{"formula": "tantalum molybdenum nitride TaMo3N4", "sg": "C2/m", "case": "W substituting for Mo (W_Mo) (site 1 of 2), W doping level: 16.7%", "xc": "PBE", "density of states N(E) averaged over approximately EF ± 0.4 eV [states/eV per atom]": 0.421}
{"formula": "MnB2 (manganese diboride)", "sg": "P6/mmm", "case": "Co substituting for Mn (Co_Mn), site fraction 1/8", "xc": "PBE", "density of states N(E) averaged over approximately EF ± 0.4 eV [states/eV per atom]": 0.304, "DOS spin polarization near EF [%]": 28.67, "total spin magnetic moment of the cell [μB]": 2.01, "maximum local spin moment [μB]": 2.482}
{"formula": "ordered AlP0.5Sb0.5 (11-20)", "sg": "R3m", "case": "18.5 Å thin film", "xc": "PET-OMAD-S+D3(BJ) (machine-learned potential)", "surface energy per unit area [J/m²]": 0.85}
{"formula": "NbInP2Br2", "sg": "Pm", "case": "isolated sheet, 1-layer", "xc": "PBE+D3(BJ)", "E_vac − E_CBM [eV]": 5.38}
{"formula": "rubidium lithium calcium selenide RbLi2CaSe4", "sg": "Cm", "case": "neutral Rb vacancy (V_Rb), 32-atom supercell, elemental reference states", "xc": "PET-OMAD-S (machine-learned potential)", "formation enthalpy [eV]": 2.98}
{"formula": "L12 NiFe3", "xc": "PBEsol", "remark": "doubtful", "ΔE_mix vs. Fm-3m Ni and Fm-3m Fe [meV atom⁻¹]": 5.818}
{"formula": "orthorhombic platinum silicide (1 0 0)", "sg": "Pnma", "case": "11.3 Å thin film", "xc": "PBEsol", "remark": "doubtful: it includes the strain energy of another functional's geometry", "surface energy per unit area [J/m²]": 1.77}
{"formula": "cesium palladium iodide Cs2PdI6", "sg": "I4/mmm", "case": "(1 0 0) face, 4.4 Å thin film", "xc": "PBEsol", "E_vac − E_CBM [eV]": 4.82}
{"formula": "ZrNb3B8", "sg": "P6/mmm", "case": "neutral B vacancy (site 1 of 2), 24-atom cell, from the pure elements", "xc": "r2SCAN", "formation enthalpy [eV]": 0.90}
{"formula": "Hg2TeS", "sg": "P-4m2", "xc": "PET-OMat-S (machine-learned potential)", "B0 [GPa]": 41}
{"formula": "ordered In0.5Ga1.5O3", "sg": "Cm", "case": "N substituting for O (N_O) (site 1 of 6), N doping level: 5.56%", "xc": "PBEsol", "a [Å]": 11.37, "lattice constant b [Å]": 3.165, "lattice parameter c [Å]": 6.684, "avg. dopant–NN distance (3 neighbors) [Å]": 1.895, "change in average atomic volume [%]": -1.396}
{"formula": "ordered CdSe0.5Te0.5 (11-20)", "sg": "P3m1", "case": "8.9 Å thin film", "xc": "r2SCAN", "IP [eV]": 5.85}
{"formula": "Fe", "sg": "Fm-3m", "case": "(001) surface, 3.4 Å film", "xc": "PBEsol", "mean NN distance [Å]": 2.406, "film thickness (nucleus to nucleus) [Å]": 1.871, "smallest interatomic separation [Å]": 2.406}
{"formula": "KHS (potassium hydrosulfide)", "sg": "P21/m", "case": "(1 1 0) face, 9.5 Å thin film", "xc": "HSE06", "E_vac − E_CBM [eV]": 1.13}
{"formula": "Bi2Sb4Se3Te6", "case": "sheet", "xc": "r2SCAN", "E_vac − E_CBM [eV]": 4.39}
{"formula": "SnSi2N4", "sg": "P21/m", "case": "(010) surface, 7.6 Å film", "xc": "r2SCAN", "mean NN distance [Å]": 1.734, "film thickness (nucleus to nucleus) [Å]": 6.618, "smallest interatomic separation [Å]": 1.605}
{"formula": "Fe-Co-Ni compound FeCoNi", "sg": "I4mm", "xc": "SevenNet-0 (machine-learned potential)", "remark": "doubtful: it relaxed to a cell whose proportions differ from the given one's by over 8%", "volume per atom [Å³/atom]": 10.9}
{"formula": "Al3Ga3P2As4", "sg": "Cm", "case": "Hg substituting for Al (Hg_Al) (next to 4 As), Hg doping level: 16.7%", "xc": "PBE", "a [Å]": 13.37, "lattice constant b [Å]": 3.985, "lattice parameter c [Å]": 11.49, "avg. dopant–NN distance (4 neighbors) [Å]": 2.628, "change in average atomic volume [%]": 1.712}
{"formula": "LiTiO2", "sg": "P4/mmm", "case": "(110) surface, 4.2 Å film", "xc": "PBE", "workfunction [eV]": 2.15}
{"formula": "NaMgF3 (sodium magnesium fluoride)", "sg": "Pnma", "case": "neutral interstitial O (O_i), 40-atom supercell, elemental reference states", "xc": "r2SCAN", "formation enthalpy [eV]": 3.30}
{"formula": "Sc2YInAl2N6", "sg": "P1", "xc": "r2SCAN", "formation energy [eV/atom]": -1.47}
{"formula": "Al2Cu", "case": "(110) film, about 8 Å thick", "xc": "PBEsol", "remark": "doubtful", "density of states N(E) averaged over approximately EF ± 0.2 eV [states/eV per atom]": 0.536}
{"formula": "α-GeTe", "sg": "R3m", "case": "(11-20) surface, 8.4 Å film", "xc": "r2SCAN", "surface energy per unit area [J/m²]": 0.26}
{"formula": "Mg2Si (magnesium silicide)", "case": "(111)-cut slab, ca. 15 Å thick", "xc": "PBEsol", "E_vac − E_CBM [eV]": 2.94}